Simulation summary

At the rev-vdW-DF2 level, Br-substituted ZrSi$_2$(021) (Si-terminated, one Si → Br, site depth 5.6 Å) (axes c < a < b) (remark: this method missed its lab check on pure metals) shows a substitution energy (Br taken from gaseous HBr minus ½ H2, Si returned to solid Si) of 2.24 eV.

According to HSE06 on r2SCAN+rVV10 geometries, antipolar orthorhombic (Pbca) HfO2 with In on 3.12% of the cation sites and Nb on 3.12% of the cation sites (stress-free, one quasi-random Hf30InNbO64 cell) (remark: not checked against measurements) has a calculated band gap (counting any defect levels) of 4.74 eV.

At the PBEsol + Boltzmann transport level, IrO$_2$-capped fcc Ir(111) with a thin, melt-quenched cap (layer loading 41 atoms per square nanometre, mean of 2 model structures, 102 Å² cell in plane) (remark: the same calculation in r2SCAN missed its lab check; a learned potential made the layer) shows a diffuseness 1 - p of electron scattering (share of drift momentum lost, 0 if specular) of 0.831 and an added resistivity times thickness per surface of a thick film of 4.88 μΩ cm nm.

At the PBEsol (partly with r2SCAN force constants) + T-matrix and Boltzmann transport level, an Al interstitial (Al$_{i}$) in cubic boron monoarsenide (F$\bar{4}$3m) (N$_{defect}$ = 1e20 cm^-3, charge state +1, free-carrier scattering omitted) (remark: the same calculation in r2SCAN missed its lab check on dopants that give free carriers; rough, as its electronic state depends on the k-points; the force constants are rough) shows a mean phonon-defect scattering rate from the force-constant change alone (1.5 THz) of 0.45 ns⁻¹, a mean phonon-defect scattering rate from the force-constant change alone (2 THz) of 1.6 ns⁻¹, a mean phonon-defect scattering rate from the force-constant change alone (3 THz) of 12 ns⁻¹, a mean phonon-defect scattering rate from the force-constant change alone (4 THz) of 71 ns⁻¹, a mean phonon-defect scattering rate from the force-constant change alone (6 THz) of 110 ns⁻¹ and a mean phonon-defect scattering rate from the force-constant change alone (8 THz) of 76 ns⁻¹.